Calculated properties

| Compound | System | Functional | Remark | Oxygen-17 quadrupolar coupling C_Q [MHz] | Quadrupolar asymmetry parameter η$_Q$ |
|---|---|---|---|---|---|
| amorphous Ga-Zn oxide (Ga:Zn = 1:2) | O atom (bonded to 1 Ga and 2 Zn; 3.00 Å from the defect) at an O vacancy holding one H (charge +1; as H on metal; the missing O was bonded to 1 Ga and 2 Zn; nearest metals Ga at 1.7 Å, Zn at 2.0 Å, Zn at 2.1 Å, Ga at 3.0 Å and Zn at 3.4 Å) | r²SCAN | such values missed their lab check; a learned potential made the glass | 3.89 | 0.52 |